According to PET-OMAD-S (machine-learned potential), a neutral In-on-Bi antisite in Ag4InBi [F-43m] (24-atom cell, from the pure elements) has a defect formation energy of 0.01 eV. At the DFT (PBEsol) level, SnRh6Mg5 (010) [Cmmm, No. 65] (19.7 Å thick film) shows a calculated energy gap of 0.00 eV. According to vdW-DF-cx, the (110) surface of W8Cr [I4/mmm] (13.2 Å film) has an electronic DOS in a window of about ±0.2 eV centered on the Fermi energy of 0.682 states/eV per atom. According to r2SCAN meta-GGA, MgLiCsS2 [I-4m2, No. 119] has a formation energy per atom of -1.62 eV per atom.